Relaxed structures from a DFT study of one impact of a neutral 25 eV Ar atom on initially bare Si(100), with buckled dimers (p(2×2)), after adding 8.5 F per nm²; incident along the normal, on a line that passes 0.78 Å from F 1.4 Å above the top and 0.24 Å from Si 0.1 Å below the top

They can include metastable forms, forms that only their symmetry keeps from distorting, and reference structures, such as a clean host or a free molecule. Many lattices were held, and may come from another functional. Learned potentials proposed many of the starting structures, and made any amorphous part.

A slab (20 F, 32 H and 144 Si atoms), relaxed in r2SCAN with the first 64 atoms held:
196
Lattice="10.8715 10.8715 0 -10.8715 10.8715 0 0 0 27.2" pbc="T T F"
H -1.903 3.509 2
H 3.515 3.532 2.007
H -0.791 4.621 2
H 4.622 4.638 2.007
H -4.622 6.233 2.007
H 0.791 6.251 2
H -3.515 7.339 2.007
H 1.903 7.362 2
H -7.338 8.945 2
H 3.533 8.945 2
H -1.92 8.968 2.007
H 8.951 8.968 2.007
H -6.227 10.056 2
H -0.814 10.074 2.007
H 4.644 10.056 2
H 10.057 10.074 2.007
H -10.057 11.669 2.007
H -4.644 11.687 2
H 0.814 11.669 2.007
H 6.227 11.687 2
H -8.951 12.775 2.007
H -3.533 12.798 2
H 1.92 12.775 2.007
H 7.338 12.798 2
H -1.903 14.381 2
H 3.515 14.404 2.007
H -0.791 15.492 2
H 4.621 15.51 2.007
H -4.622 17.105 2.007
H 0.791 17.123 2
H -3.515 18.211 2.007
H 1.903 18.234 2
Si 0 0 2.929
Si -2.718 2.718 2.929
Si 2.718 2.718 2.929
Si -5.436 5.436 2.929
Si 0 5.436 2.929
Si 5.436 5.436 2.929
Si -8.154 8.154 2.929
Si -2.718 8.154 2.929
Si 2.718 8.154 2.929
Si 8.154 8.154 2.929
Si -5.436 10.872 2.929
Si 0 10.872 2.929
Si 5.436 10.872 2.929
Si -2.718 13.589 2.929
Si 2.718 13.589 2.929
Si 0 16.307 2.929
Si -1.359 1.359 4.287
Si -4.077 4.077 4.287
Si 1.359 4.077 4.287
Si -6.795 6.795 4.287
Si -1.359 6.795 4.287
Si 4.077 6.795 4.287
Si -9.513 9.513 4.287
Si -4.077 9.513 4.287
Si 1.359 9.513 4.287
Si 6.795 9.513 4.287
Si -6.795 12.231 4.287
Si -1.359 12.231 4.287
Si 4.077 12.231 4.287
Si -4.077 14.948 4.287
Si 1.359 14.948 4.287
Si -1.359 17.666 4.287
Si -2.719 5.439 5.635
Si 2.72 5.438 5.648
Si -5.442 8.156 5.648
Si -0.004 8.156 5.635
Si 5.43 8.156 5.648
Si -8.159 10.879 5.635
Si -2.717 10.874 5.649
Si 2.712 10.879 5.635
Si 8.154 10.874 5.649
Si -5.436 13.588 5.635
Si 5.436 13.588 5.635
Si -2.719 16.311 5.635
Si 2.72 16.31 5.648
Si -0.004 19.028 5.635
Si -0.005 2.721 5.65
Si -0.005 13.592 5.65
Si -1.369 4.09 7.002
Si -4.074 6.787 6.996
Si 1.351 6.809 6.995
Si -6.811 9.525 6.995
Si -1.355 9.507 7.003
Si 4.06 9.525 6.995
Si -9.508 12.23 7.003
Si -4.086 12.239 7.002
Si 1.364 12.23 7.003
Si 6.785 12.239 7.002
Si -6.784 14.944 6.995
Si 4.088 14.944 6.995
Si -1.369 14.962 7.002
Si -4.074 17.659 6.996
Si 1.351 17.681 6.995
Si -1.355 20.378 7.003
Si -2.745 2.746 8.361
Si -5.418 5.419 8.358
Si -0.009 5.459 8.354
Si -2.718 8.142 8.355
Si -8.185 8.186 8.358
Si 2.686 8.186 8.358
Si -10.858 10.859 8.361
Si -5.459 10.882 8.354
Si 0.013 10.859 8.361
Si 5.413 10.882 8.354
Si -8.14 13.591 8.354
Si -2.745 13.618 8.361
Si 2.731 13.591 8.354
Si -5.418 16.29 8.358
Si -0.009 16.331 8.354
Si -2.718 19.013 8.355
Si -1.366 1.368 9.647
Si -6.802 6.804 9.636
Si 4.07 6.804 9.636
Si -1.366 12.239 9.647
Si 1.373 4.103 9.672
Si -1.364 6.801 9.748
Si -4.102 9.5 9.672
Si 6.77 9.5 9.672
Si -6.8 12.237 9.747
Si 4.072 12.237 9.747
Si 1.373 14.975 9.672
Si -1.364 17.673 9.748
Si -4.084 4.085 9.792
Si -9.521 9.521 9.791
Si 1.351 9.521 9.791
Si -4.084 14.957 9.792
Si -0.001 2.735 10.97
Si 2.743 5.478 11.013
Si -5.476 8.13 11.013
Si 5.395 8.13 11.013
Si -2.734 10.874 10.971
Si 8.138 10.874 10.971
Si -0.001 13.606 10.97
Si 2.743 16.35 11.013
Si -2.7 5.455 11.152
Si -0.032 8.15 11.151
Si -8.148 10.903 11.15
Si 2.723 10.903 11.15
Si -5.455 13.573 11.151
Si 5.416 13.573 11.151
Si -2.7 16.327 11.152
Si -0.032 19.021 11.151
Si 1.297 1.42 12.433
Si -1.314 4.03 12.436
Si 4.011 4.101 12.44
Si 1.366 6.745 12.439
Si -4.1 6.861 12.44
Si 6.772 6.861 12.44
Si -6.745 9.505 12.44
Si 4.126 9.505 12.441
Si -1.42 9.576 12.434
Si 9.452 9.576 12.434
Si -4.031 12.187 12.437
Si 6.841 12.187 12.437
Si 1.297 12.292 12.433
Si -1.314 14.902 12.436
Si 4.011 14.972 12.44
Si 1.366 17.617 12.439
Si -0.521 0.522 13.608
Si -2.21 2.21 13.609
Si 2.193 3.218 13.648
Si 0.482 4.93 13.648
Si -3.217 8.679 13.649
Si 7.654 8.679 13.649
Si -4.93 10.389 13.649
Si 5.941 10.39 13.649
Si -0.521 11.393 13.608
Si -2.21 13.082 13.609
Si 2.193 14.089 13.648
Si 0.482 15.802 13.648
Si -5.305 5.306 13.721
Si -8.298 8.297 13.717
Si 2.573 8.297 13.717
Si -5.305 16.177 13.721
F -4.218 4.218 14.191
F -9.383 9.384 14.191
F 1.488 9.384 14.191
F -4.218 15.09 14.191
F 4.99 5.878 15.086
F 3.151 7.716 15.078
F 4.99 16.75 15.086
F 3.151 18.587 15.078
F 2.571 2.84 15.163
F 0.099 5.313 15.161
F -2.846 8.294 15.164
F 8.026 8.294 15.164
F -5.32 10.764 15.162
F 5.552 10.764 15.163
F -0.272 11.14 15.173
F 10.599 11.14 15.173
F -2.453 13.321 15.177
F 8.419 13.321 15.177
F 2.571 13.712 15.163
F 0.099 16.185 15.161

A slab after an impact (20 F, 32 H and 144 Si atoms), relaxed in r2SCAN with the first 64 atoms held:
196
Lattice="10.8715 10.8715 0 -10.8715 10.8715 0 0 0 27.2" pbc="T T F"
H -1.903 3.509 2
H 3.515 3.532 2.007
H -0.791 4.621 2
H 4.622 4.638 2.007
H -4.622 6.233 2.007
H 0.791 6.251 2
H -3.515 7.339 2.007
H 1.903 7.362 2
H -7.338 8.945 2
H 3.533 8.945 2
H -1.92 8.968 2.007
H 8.951 8.968 2.007
H -6.227 10.056 2
H -0.814 10.074 2.007
H 4.644 10.056 2
H 10.057 10.074 2.007
H -10.057 11.669 2.007
H -4.644 11.687 2
H 0.814 11.669 2.007
H 6.227 11.687 2
H -8.951 12.775 2.007
H -3.533 12.798 2
H 1.92 12.775 2.007
H 7.338 12.798 2
H -1.903 14.381 2
H 3.515 14.404 2.007
H -0.791 15.492 2
H 4.621 15.51 2.007
H -4.622 17.105 2.007
H 0.791 17.123 2
H -3.515 18.211 2.007
H 1.903 18.234 2
Si 0 0 2.929
Si -2.718 2.718 2.929
Si 2.718 2.718 2.929
Si -5.436 5.436 2.929
Si 0 5.436 2.929
Si 5.436 5.436 2.929
Si -8.154 8.154 2.929
Si -2.718 8.154 2.929
Si 2.718 8.154 2.929
Si 8.154 8.154 2.929
Si -5.436 10.872 2.929
Si 0 10.872 2.929
Si 5.436 10.872 2.929
Si -2.718 13.589 2.929
Si 2.718 13.589 2.929
Si 0 16.307 2.929
Si -1.359 1.359 4.287
Si -4.077 4.077 4.287
Si 1.359 4.077 4.287
Si -6.795 6.795 4.287
Si -1.359 6.795 4.287
Si 4.077 6.795 4.287
Si -9.513 9.513 4.287
Si -4.077 9.513 4.287
Si 1.359 9.513 4.287
Si 6.795 9.513 4.287
Si -6.795 12.231 4.287
Si -1.359 12.231 4.287
Si 4.077 12.231 4.287
Si -4.077 14.948 4.287
Si 1.359 14.948 4.287
Si -1.359 17.666 4.287
Si -5.429 8.127 5.621
Si 5.418 8.169 5.648
Si -8.165 10.832 5.574
Si -2.69 10.861 5.627
Si 2.698 10.891 5.638
Si -5.387 13.592 5.576
Si 5.426 13.6 5.639
Si -2.736 16.326 5.635
Si -0.021 19.049 5.637
Si 0.039 2.712 5.689
Si -2.674 5.413 5.66
Si 2.728 5.392 5.69
Si 0.023 8.109 5.662
Si 8.137 10.89 5.652
Si -0.028 13.613 5.659
Si 2.702 16.329 5.657
Si -6.825 9.49 6.913
Si -4.051 12.256 6.927
Si -4.075 6.772 6.968
Si 6.779 6.805 7.001
Si -1.341 9.503 6.978
Si 4.039 9.528 6.998
Si 9.497 9.536 7.01
Si -9.425 12.167 7.004
Si 1.341 12.248 7.003
Si 6.77 12.254 7.014
Si -6.721 14.859 6.999
Si -1.402 14.99 7.017
Si 4.07 14.96 7
Si 1.328 17.717 7.004
Si -1.293 4.096 7.09
Si 1.342 6.726 7.086
Si -5.668 11.093 8.124
Si -7.427 12.868 8.072
Si -2.813 8.23 8.27
Si 0.006 0.024 8.368
Si -2.765 2.78 8.37
Si -5.451 5.456 8.358
Si -8.213 8.246 8.358
Si 2.66 8.197 8.365
Si 8.13 8.174 8.367
Si -0.026 10.892 8.356
Si 5.381 10.9 8.36
Si 2.705 13.612 8.358
Si -2.801 13.652 8.364
Si -5.44 16.298 8.363
Si -0.037 16.369 8.358
Si -0.002 5.442 8.592
Si 4.064 6.837 9.644
Si -6.849 6.855 9.631
Si -4.291 9.7 9.597
Si -1.415 12.291 9.639
Si -1.381 1.415 9.655
Si 6.753 9.547 9.688
Si 1.341 15.006 9.668
Si -9.548 9.6 9.816
Si 1.341 9.58 9.769
Si 4.03 12.247 9.757
Si -4.134 15.006 9.825
Si 6.721 14.961 9.785
Si -1.376 17.725 9.76
Si -1.576 6.972 9.942
Si 1.434 4.088 10.229
Si -7.677 13.172 10.299
F -2.729 8.111 10.884
Si -2.861 11.006 10.947
Si 5.374 8.172 11.027
Si -5.593 8.262 10.984
Si 8.117 10.933 10.992
Si -0.046 13.65 10.963
Si 2.703 16.388 11.001
Si 5.362 13.589 11.142
Si -0.193 2.695 11.246
Si -2.877 5.441 11.228
Si -0.054 8.303 11.152
Si 2.669 10.941 11.168
Si -8.357 11.108 11.246
Si -2.717 16.383 11.159
Si -0.047 19.075 11.184
Si 2.814 5.709 11.268
Si -5.609 13.829 11.297
Si -6.841 9.692 12.37
Si -1.526 9.7 12.421
Si -4.154 12.318 12.43
Si 1.219 12.326 12.439
Si -1.335 14.964 12.438
Si 3.952 14.985 12.41
Si -4.285 6.945 12.488
Si 6.757 6.914 12.45
Si 1.298 6.979 12.494
Si 4.06 9.521 12.456
Si 9.403 9.626 12.458
Si 6.764 12.201 12.452
Si 1.354 17.653 12.464
Si -1.635 3.985 12.591
Si 1.11 1.392 12.73
Si 4.023 4.348 12.751
Si 0.49 4.832 12.879
Si -3.324 8.775 13.645
Si -5.029 10.505 13.64
Si -0.629 11.483 13.615
Si -2.303 13.184 13.605
Si 2.182 14.076 13.65
Si 2.106 3.309 13.695
Si -8.318 8.412 13.663
Si 7.613 8.72 13.661
Si 5.865 10.411 13.662
Si 0.477 15.819 13.675
Si 8.474 13.037 13.834
Si 5.403 16.232 13.759
Si 2.506 8.432 13.856
Si 10.168 11.346 13.857
Si -5.246 16.391 13.957
F -4.318 4.319 14.203
F 1.423 20.293 14.204
F 1.545 9.599 14.381
F -4.167 15.292 14.399
F -7.6 7.881 14.978
F -5.449 10.887 15.147
F 2.682 13.614 15.11
F 4.73 16.638 15.142
F 3.098 7.764 15.168
F 8.023 8.293 15.156
F -2.966 8.463 15.181
F 5.451 10.855 15.152
F -0.386 11.255 15.186
F -2.549 13.417 15.173
F 0.056 16.202 15.176
F 2.168 3.268 15.299
F 5.205 6.238 15.311
F 10.342 10.889 15.383
F 8.116 13.318 15.369
